Computed values

hydroxylated hexagonal La2O3(0001), with 10.0 OH per nm², reaction O-H* + O-Zr(NMe2)3* → (O)2Zr(NMe2)2* + HNMe2 (later ligand exchange; following O-H* + Zr(NMe2)4 → O-Zr(NMe2)3* + HNMe2; the grafted Zr is bonded to one O and two OH of the surface), 1.20 nm² cell; transition-state theory on ωB97M-V//r2SCAN+rVV10 (remark: r2SCAN+rVV10 missed its lab check on barriers); log10 of the rate constant of crossing the barrier in s⁻¹ (100 °C): 9.0; log10 of the rate constant of crossing the barrier in s⁻¹ (200 °C): 9.8; log10 of the rate constant of crossing the barrier in s⁻¹ (300 °C): 10.3; log10 of the rate constant of crossing the barrier in s⁻¹ (400 °C): 10.6
amorphous InGaZnO₄ with a low mass density of 4.75 g cm⁻³, H atom (neighbours Zn at 1.75 Å (which has 3 O), In at 1.98 Å (4 O), In at 2.02 Å (4 O); nearest O at 2.55 and 2.61 Å) at an O vacancy holding one H (charge 0; as H on metal; the missing O was bonded to 3 In; nearest metals In at 1.8 Å, In at 2.0 Å, In at 2.2 Å, Zn at 3.1 Å and Zn at 3.3 Å); LAK on r2SCAN geometries (remark: a learned potential made the glass; it may ionize in a larger cell; this form is never the stable one in HSE06); net s spin on the atom (in its PAW sphere): 0.037 electrons
amorphous In-Ga oxide (In:Ga = 2:1), O atom (neighbours Ga at 1.93 Å (which has 5 O), In at 2.12 Å (6 O), In at 2.23 Å (6 O), In at 2.26 Å (6 O)), defect-free, quenched sample 3, 1 eV broadening, energy scale calibrated to ZnO's measured peak; r2SCAN with half a core hole (remark: not checked against measurements; a learned potential made the glass); peak cross-section of the O K-edge absorption (1st of 3 peaks): 0.83 Mb; peak cross-section of the O K-edge absorption (2nd of 3 peaks): 1.01 Mb; peak cross-section of the O K-edge absorption (3rd of 3 peaks): 1.29 Mb
elemental silicon (Si), (Au_Si + Se_Si) complex, charge +1, spin 1, about C3v symmetry, nucleus: Si with 4 Si at 2.35 to 2.36 Å, 5.84 Å from the atom with the most spin, mean of 3 alike; r2SCAN on HSE06 geometries (remark: the ground state is unsure); net spin on the atom (in its Voronoi cell): 0.021 electrons
gas-phase dissociative electron attachment e⁻ + Hf(OMe)4(SMe2) → Hf(OMe)3(SMe2) + OCH3⁻; ωB97M-V//ωB97X-D3(BJ) (remark: not checked against measurements); thermochemical threshold energy at 0 K: 3.66 eV
zircon-type ZrSiO₄, Er_Si; r2SCAN with HSE06 band edges (remark: the carriers may be the host's own; a charge may not be stable; the host's gap may be too narrow; the carriers probably lie mostly on the host's atoms; this method missed its lab check; 4f levels left out); transition level above valence band (+3/+2): 0.40 eV; transition level below conduction band (+3/+2): 6.05 eV
amorphous Ga-Zn oxide (Ga:Zn = 2:1), Ga atom (bonded to 4 O; 3.64 Å from the defect) at an O vacancy with one H 2.8 Å away (charge -1; as H on metal; the missing O was bonded to 2 Ga and 1 Zn; the metals nearest to the vacant site are Ga at 1.5 Å, Ga at 1.5 Å, Zn at 2.6 Å, Ga at 3.5 Å and Zn at 3.5 Å); HSE06 on r2SCAN geometries (remark: such values missed their lab check; a learned potential made the glass; metals trap two of the electrons); quadrupole coupling C_Q of ⁷¹Ga: 13.1 MHz
MeC(NMe)2* + CH₃CH₂OH* → MeC(NMe)(NHMe)* + CH₃CH₂O* on Co(0001), HMe-amd: N,N'-dimethylacetamidine, Me-amd: N,N'-dimethylacetamidinate; RPBE//rev-vdW-DF2; activation barrier from the separately adsorbed reactants: 0.35 eV
bare WC(0001), ending in W, ordered monolayer of the thiol C8H18S (R-SH → RS* + ½ H2, R = octyl), 2-molecule cell, 3.9 molecules/nm²; rev-vdW-DF2; number of gauche bonds in the tails: 0 per cell; mean number of bonds to the surface: 3 per molecule; mean bond length from the molecule's S to the surface's W: 2.51 Å
2H-MoSe₂:P (P63/mmc, [P] = 3.2×10²⁰ cm⁻³, 1% of Se sites), bulk layered structure, periodically repeated neutral impurities, r2SCAN+rVV10 lattice of the pure host, spin-orbit coupling not included; r2SCAN on r2SCAN+rVV10 geometries (remark: not checked against measurements); number of free holes per dopant: 1
As vacancy with extra O near the Ga-terminated GaAs(001)/Al₂O₃ interface, 1.7 Å into the GaAs from interface 1, its upper cation-terminated (001) face against Al₂O₃; HISS (remark: one site in one model; the defect moves or rebonds away from this site; includes a wider rearrangement of the stack; not checked against measurements); binding energy (positive if bound) relative to a free O atom (charge 0 before and after): 5.68 eV
non-crystalline HfO₂ layer over a non-crystalline InGaZnO₄ underlayer, O atom (bonded to 3 Hf at 2.06 to 2.12 Å; 3.3 Å from the defect's centre; 1.8 Å into the amorphous HfO2 from the interface) at interstitial O (charge -2; 1.1 Å into the amorphous InGaZnO4 from the interface) in a stack; PBEsol ΔSCF on HSE06 geometries (remark: atoms' shifts narrowly missed their lab check; one small model of the interface; includes a wider rearrangement of the stack; atoms move off their sites); core-level O 1s binding-energy shift (relative to the same atom without the defect): -0.36 eV; initial-state part of the O 1s shift (relative to the same atom without the defect): -0.42 eV; final-state (screening) part of the O 1s shift (relative to the same atom without the defect): 0.06 eV
amorphous oxide of Ga and Zn in the atomic ratio 1:1, O atom (bonded to 3 Ga; 2.90 Å from the defect) at an O vacancy (charge +2; the missing O was bonded to 2 Ga and 1 Zn; nearest metals Zn at 2.0 Å, Ga at 2.2 Å, Ga at 2.9 Å, Zn at 3.3 Å and Ga at 3.5 Å); HSE06 on r2SCAN geometries (remark: such values missed their lab check; a learned potential made the glass); quadrupole coupling C_Q of ¹⁷O: 6.50 MHz
aluminium nitride (AlN), (Ca_Al + Sc_Al) complex, charge state -1; DFT-r2SCAN (remark: such values missed their lab check, which had only other elements); initial-state Al 2p binding-energy shift from the perfect crystal (one atom 2.7 Å from the defect's centre): -0.75 eV; initial-state Al 2p binding-energy shift from the perfect crystal (one atom 2.8 Å from the defect's centre): -0.74 eV; initial-state Al 2p binding-energy shift from the perfect crystal (one atom 3.8 Å from the defect's centre): -0.21 eV; initial-state Al 2p binding-energy shift from the perfect crystal (one atom 4.1 Å from the defect's centre): -0.44 eV; initial-state Al 2p binding-energy shift from the perfect crystal (mean over 2 atoms 4.4 Å from the defect's centre): -0.33 eV
ferroelectric orthorhombic zirconium(IV) oxide, Ba_Zr; DD-RSH-CAM; transition level above valence band (0/-2): 2.26 eV; transition level below conduction band (0/-2): 4.22 eV
vacancy on the Ga site near the interface of HfO₂ and GaN (0001), depth 6.1 Å in GaN, interface 1 = Ga-polar (0001) GaN meeting HfO₂, 4 N nearest neighbours; DFT-HSE06 (remark: one site in one model; the defect moves or rebonds away from this site; this method missed its lab check); vertical level above valence band of GaN (charge +4 to +3): 1.02 eV; relaxation energy after the vertical transition (charge +4 to +3): 0.71 eV; vertical level above valence band of GaN (charge +3 to +4): -0.37 eV; relaxation energy after the vertical transition (charge +3 to +4): 0.68 eV; mass-weighted displacement ΔQ between the charge states (+4/+3): 2.2 amu^½ Å
the aqueous oxidation of the Si-H bond of SiH(SiH3)(OH)-H (a cluster model of silicon) by H2O2, 3 further explicit waters, etchant at 1 mol/L, an alternative to the lowest path found, multistep oxidation; DLPNO-CCSD(T)/CBS//B3LYP-D4 plus ωB97M-V/SMD solvation (remark: this method missed its lab check); Gibbs energy barrier at 25 °C (largest rise from the reactants or any minimum reached first): 126.6 kJ/mol
molybdenum at the coincidence-lattice interface between Cu(111) and the N-terminated (0001̄) face of wurtzite-structure AlN, solute in place of Cu, 0.7 Å away from the interface plane, areal density one solute per 0.72 nm², 13:9 cell matching, rotation angle 13.9°, AlN in-plane strains of -2.2% and -2.2%; DFT-r2SCAN (remark: not checked against measurements; an idealized interface, with no sites tried inside the AlN; the cell's two interfaces act on each other across the thin layer); segregation energy from a substitutional site in bulk Cu (negative if bound): -0.72 eV
In-Ga-Zn oxide (amorphous, 2:1:3 metal atomic ratio), Ga atom (bonded to 4 O at 1.80 to 1.89 Å), pristine, quenched model 6; r2SCAN with semicore states (remark: such values missed their lab check; a learned potential made the glass); quadrupole coupling C_Q of ⁷¹Ga: 18.6 MHz
clean Al(111), C atom (in C4H10Ga; bonded to 3 H and C; one of 2 alike) of reacted GaEt3 (split into C4H10Ga (on Al) and C2H5 (on Al)), 0.91 nm⁻² coverage; r2SCAN ΔSCF on r2SCAN+rVV10 geometries (remark: its lab check passed, but had no case like this; other products may be lower); core-level C 1s binding energy (from the Fermi level, calibrated to one measured line): 284.70 eV
tantalum diboride (TaB₂) in P6/mmm, hexagonal, vacancy-mediated migration of hafnium, substitutional on the Ta site, paired with V_Ta; DFT-r2SCAN (remark: this method missed its lab check; the ideal crystal is unstable in this method); activation energy of diffusion at a fixed vacancy concentration: 6.47 eV
the reaction N2H4* → 2 NH2* on Mo(110) precovered with 2.3 acac per nm², 1.75 nm² cell, acac: acetylacetonate; rev-vdW-DF2 (remark: not checked against measurements; the layer rearranges into a lower form than its reference; the layer has a lower arrangement that the search missed); reaction energy (each species adsorbed separately): -2.30 eV
transition state in the aqueous oxidation of the Ge-Ge bond of GeH2(GeH3)-GeH3 (a cluster model of germanium) by HO2⁻, 6 further explicit waters, etchant at 1 mol/L, one-step oxidation; at this point: 2 Ge-O bonds form, Ge-Ge breaks and O-O breaks; B3LYP-D4/C-PCM; Ge-Ge distance (bond to the leaving group): 2.589 Å; magnitude of the imaginary frequency: 543 cm-1; Ge-O distance (forming bond): 2.509 Å; angle between the forming bond and the bond to the leaving group: 48 degrees
Al(CH3)3 adsorbed on Al-terminated NiAl(100); RPBE//rev-vdW-DF2 (remark: the same calculation in rev-vdW-DF2 missed its lab check; some starts fell apart, so it may be short-lived); adsorption energy (negative if bound): -0.50 eV; formation energy (against Al(s), CH4(g) and H2(g)): 1.60 eV
clean Ir(111), band of the symmetric Si-C stretch of CH3 bonded to Si (one mode per cell) at the reacting site before the step Cl* + SiMe3* → SiMe3Cl (earlier: SiMe3Cl dissociates at its bond to Cl), supercell cross-section 1.0 nm²; rev-vdW-DF2 (remark: such values missed their lab check in r2SCAN+rVV10); harmonic wavenumber: 599 cm-1
gallium monoarsenide (GaAs), (As_Ga + Be_Ga) complex, ground-state structure at each charge state q; DD-r2SCAN; lowest principal value of the elastic dipole (positive if it expands the crystal) (charge +1, Fermi level at the valence band top): -3.8 eV; middle principal value of the elastic dipole (positive if it expands the crystal) (charge +1, Fermi level at the valence band top): -3.7 eV; highest principal value of the elastic dipole (positive if it expands the crystal) (charge +1, Fermi level at the valence band top): -3.3 eV
a bilayer of GaSe-type Ga2SSe (Se-Ga-Ga-S from the bottom) on SnS2 in AbC AbbA stacking, sites lettered from the bottom, anions in capitals, strained to a common lattice; DFT (LDA) (remark: not checked against measurements); interlayer spacing between the facing atomic planes: 2.928 Å; electrostatic potential step (vacuum above minus below): -101.7 mV; interlayer shear mode of rigid layers: 19.0 cm-1; interlayer breathing mode of rigid layers: 29.5 cm-1
α-cristobalite SiO2(101) with 4.9 single silanols per nm², band of the Si-O stretch of O bonded to Ru and Si (mixed with the motion of the slab's own bonds; one mode per cell) at the reacting site after the step O-H* + Ru(EtCp)(dmpd) → O-Ru(dmpd)* + EtCpH (dmpd = 2,4-dimethylpentadienyl), 1.6 nm² cell; DFT-PBEsol (remark: not checked against measurements; the product may have lower forms); infrared intensity (per cell, field normal to the surface): 320 km/mol
C in Fd-3m, Re on C's site, charge 0, spin 1/2, about D2d symmetry, nucleus: C with 4 C at 1.51 to 1.56 Å, 2.58 Å from the atom with the most spin, mean of 4 alike; r2SCAN on HSE06 geometries (remark: in a test radical the isotropic part was over 25% off the all-electron value); isotropic ¹³C hyperfine coupling a: 48.5 MHz; axial ¹³C hyperfine coupling b (A∥ = a + 2b): 3.24 MHz
first transition state in the aqueous cleavage of the Ge-O bond of Ge(OH)3-OSiH3 (a cluster model of SiGe's oxide) by OH⁻, 4 further explicit waters, etchant at 1 mol/L, associative path; at this point: Ge-O forms; B3LYP-D4/C-PCM; Ge-O distance (bond to the leaving group): 1.815 Å; magnitude of the imaginary frequency: 76 cm-1; Ge-O distance (forming bond): 2.361 Å; angle between the forming bond and the bond to the leaving group: 174 degrees
interstitial Cl in amorphous Ga-Zn-O with an Ga/Zn atomic ratio of 1/2, avg. over sites; HISS + transition-state theory with r2SCAN prefactors (remark: a learned potential made the glass; not checked against measurements; a lower hop is often missed; one hop doesn't show how mobile it is); log10 of the lowest-barrier hop's rate per second (charge -1, Cl moves to another place, at 100 °C): 0.4; log10 of the lowest-barrier hop's rate per second (charge -1, Cl moves to another place, at 250 °C): 3.9; log10 of the lowest-barrier hop's rate per second (charge -1, Cl moves to another place, at 400 °C): 5.8
solid Nb2(OiPr)8(OMe)2, molecular crystal, P1̄, Z = 1 per primitive cell, hypothetical packing taken from the Ta analogue; r2SCAN-D4//rev-vdW-DF2 (remark: the same calculation in rev-vdW-DF2 missed its lab check on differences between like compounds; melting and decomposition are ignored; this method overstates metal-organics' vapor pressures, on average over tenfold; a very soft mode may overstate the entropy and pressure); log10 of the vapor pressure in Pa (25 °C): -1.9; log10 of the vapor pressure in Pa (75 °C): 1.3; log10 of the vapor pressure in Pa (125 °C): 3.6; log10 of the vapor pressure in Pa (175 °C): 5.5; sublimation temperature at a vapor pressure of 1 Torr: 364 K